Simulation summary

Substitutional vanadium on the Ti site in cubic Ti3Zn2O8 was studied in r²SCAN, against HSE06's band edges, where its donor ionization energy ΔED from the conduction band edge equals 1.78 eV, its acceptor charge transition level referenced to the VBM equals 3.48 eV, its deepest defect transition level, from the nearer of the VBM and CBM equals 1.78 eV, its defect-related photoluminescence (PL) peak energy equals 1.89 eV and its classical capture barrier height in the configuration coordinate diagram equals 1.20 eV.

PdOsNb6 [No. 200] was studied in r2SCAN meta-GGA, where its net magnetization equals 0.00 μB/atom.

Within r²SCAN+U, Ca12Fe3Al4Zr8SbSi4O48 [C2] (remark: the magnetic order is undecided) is found to have a maximum local magnetic moment of 3.79 μB, a saturation magnetic polarisation Js of 0.00 T and an energy change from FM to the most stable non-FM ordering of -6 meV per magnetic atom.

Within r²SCAN+rVV10, double perovskite WZnSr2O6 [No. 14] is found to have a net magnetization of 0.00 μB/atom.